When thermal ALD of Ru on Ru(10-15) from Ru(EtCp)2, then O3, then H2 (doses: 10 Pa for 2 s then 100 Pa for 10 s then 100 Pa for 10 s, with 5 s purges) is calculated with a mean-field microkinetic model on RPBE//rev-vdW-DF2 (worse than guessing on published processes) (remark: this model missed its lab check; every site acts as a step edge in the model; the precursor already loosens a ligand as it lands; the model has no sink for the precursor's carbon, so any that stays limits growth; etching; that may be false, as this functional puts deposition too far uphill; the outcome rests on a by-product's vapour pressure, which is very unsure; etching may be this functional's error), the net Ru growth per cycle (400 °C) is -22000 atoms/nm².